Simulation summary

DFT-PBE predicts that copper thiophosphate in Pmn2_1 has a ΔHf of -0.28 eV/atom.

rev-vdW-DF2 predicts that yttrium disilicide in P6/mmm has a ΔHf of -0.55 eV/atom.

r2SCAN+D3 gives B2 cesium bromide a cell length a of 4.285 angstrom. When it is measured, a = 4.29 Å (CsCl type).

vdW-DF3-opt2 gives potassium peroxide in Cmce a ΔHf of -1.24 eV/atom. Experimentally, it has a formation enthalpy of -495.8 kJ/mol (298 K).